Simulation summary

Sc2Ti4Si3N3 in C2/c
functional: r2SCAN meta-GGA
average QTAIM atomic volume of Sc: 10.3 Å³
average QTAIM atomic volume of Ti: 9.2 Å³
average QTAIM atomic volume of Si: 21.1 Å³
average QTAIM atomic volume of N: 12.0 Å³

GdYO2Te in I4mm
functional: r2SCAN meta-GGA
average QTAIM atomic volume of Gd: 16.0 Å³
average QTAIM atomic volume of Y: 14.0 Å³
average QTAIM atomic volume of O: 13.1 Å³
average QTAIM atomic volume of Te: 41.2 Å³

Rb3K4O2I3 in Immm
functional: r2SCAN+rVV10
average QTAIM atomic volume of Rb: 27.8 Å³
average QTAIM atomic volume of K: 23.2 Å³
average QTAIM atomic volume of O: 21.2 Å³
average QTAIM atomic volume of I: 61.3 Å³

SrPtH2Cl8 in P-1
functional: r2SCAN+rVV10
average QTAIM atomic volume of Sr: 19.6 Å³
average QTAIM atomic volume of Pt: 14.3 Å³
average QTAIM atomic volume of H: 2.9 Å³
average QTAIM atomic volume of Cl: 30.4 Å³

Pt2O3F2 in P-1
functional: r2SCAN meta-GGA
average QTAIM atomic volume of Pt: 12.5 Å³
average QTAIM atomic volume of O: 10.5 Å³
average QTAIM atomic volume of F: 11.2 Å³

Y2RhAu3Ga4 in P-4m2
functional: r2SCAN meta-GGA
average QTAIM atomic volume of Y: 16.1 Å³
average QTAIM atomic volume of Rh: 20.2 Å³
average QTAIM atomic volume of Au: 25.1 Å³
average QTAIM atomic volume of Ga: 15.3 Å³

ScIr2Ga4 in R-3m
functional: r2SCAN meta-GGA
average QTAIM atomic volume of Sc: 9.9 Å³
average QTAIM atomic volume of Ir: 23.0 Å³
average QTAIM atomic volume of Ga: 14.1 Å³

La6GeSe3S2 in C2/m
functional: r2SCAN+rVV10
average QTAIM atomic volume of La: 23.3 Å³
average QTAIM atomic volume of Ge: 34.4 Å³
average QTAIM atomic volume of Se: 33.2 Å³
average QTAIM atomic volume of S: 29.1 Å³

Ba3Sr3AgIn2 in P-62m
functional: r2SCAN meta-GGA
average QTAIM atomic volume of Ba: 36.7 Å³
average QTAIM atomic volume of Sr: 27.9 Å³
average QTAIM atomic volume of Ag: 51.7 Å³
average QTAIM atomic volume of In: 66.3 Å³

Sr2BiGeS5 in Cmc21
functional: r2SCAN+rVV10
average QTAIM atomic volume of Sr: 18.9 Å³
average QTAIM atomic volume of Bi: 22.6 Å³
average QTAIM atomic volume of Ge: 15.0 Å³
average QTAIM atomic volume of S: 29.2 Å³

C8H14ClNO in P21
functional: r2SCAN+rVV10
average QTAIM atomic volume of C: 10.4 Å³
average QTAIM atomic volume of H: 5.1 Å³
average QTAIM atomic volume of O: 19.9 Å³
average QTAIM atomic volume of N: 13.8 Å³
average QTAIM atomic volume of Cl: 34.3 Å³

LaPt2Al3 in C2/m
functional: r2SCAN meta-GGA
average QTAIM atomic volume of La: 21.3 Å³
average QTAIM atomic volume of Pt: 33.5 Å³
average QTAIM atomic volume of Al: 8.4 Å³

FrBiF6 in R-3
functional: r2SCAN meta-GGA
average QTAIM atomic volume of Fr: 40.2 Å³
average QTAIM atomic volume of Bi: 11.6 Å³
average QTAIM atomic volume of F: 17.5 Å³

LiTl3Se2 in C2/m
functional: r2SCAN+rVV10
average QTAIM atomic volume of Li: 3.9 Å³
average QTAIM atomic volume of Tl: 33.0 Å³
average QTAIM atomic volume of Se: 35.6 Å³

BaCo2Al3 in Cmcm
functional: r2SCAN meta-GGA
average QTAIM atomic volume of Ba: 25.5 Å³
average QTAIM atomic volume of Co: 22.4 Å³
average QTAIM atomic volume of Al: 13.1 Å³

Sc5ZrAl6 in Immm
functional: r2SCAN meta-GGA
average QTAIM atomic volume of Sc: 12.5 Å³
average QTAIM atomic volume of Zr: 19.0 Å³
average QTAIM atomic volume of Al: 24.6 Å³